DFT results

r²SCAN run on tetragonal Li2(BF4)F (space group I41/amd), (112) surface finished: surface formation energy = 0.34 J/m²